First-principles data

Q: What does MACE-MPA-0 (machine-learned potential) give for neutral antisite tin on the rhodium sublattice in SnZnRhRu in F-43m (32 atoms per supercell, pure elements as reference)?
A: The formation energy is 2.85 eV.

Q: What does r²SCAN+D4 give for a neutral vacancy on the antimony sublattice (site 3 of 4) in Sb4SSe3Te2 in Cm (30 atoms per supercell, pure elements as reference) (remark: doubtful: it includes the strain energy of another functional's geometry)?
A: The formation energy is 1.65 eV.

Task: estimate the SevenNet-l3i5 (machine-learned potential) result for a neutral oxygen interstitial defect in ScY4P5 in I4/m (30 atoms per supercell, pure elements as reference).
Answer: formation energy -2.46 eV

Task: estimate the PBEsol result for neutral antisite phosphorus on the gallium sublattice (next to 4 Sb) in Ga2In2PSb3 in Amm2 (32 atoms per supercell, pure elements as reference).
Answer: formation energy 1.43 eV